DFT results

r2SCAN run on Cu at the Σ5 (001) twist boundary in face-centred cubic Ir, solute swapped for an Ir atom 1.2 Å from the plane of the boundary, one per 0.74 nm² of boundary area (remark: this method missed its lab check) finished: segregation energy ΔE_seg from a bulk Ir substitutional site (negative if bound) = -0.27 eV
RPBE run on Ti at the Ir/α-Al2O3 coincidence phase boundary, (111) plane of Ir against the Al-terminated (0001) plane of α-Al2O3, 1 solute per 0.77 nm², 3:1 surface unit cell match, twist angle 30°, Al2O3 strain -1.1% and -1.1% (remark: not checked against measurements; an idealized interface, with no sites tried inside the Al2O3; the cell's two interfaces act on each other across the thin layer) finished: lowest segregation energy, referenced to a substitutional site in bulk Ir (negative values favour segregation) = -0.52 eV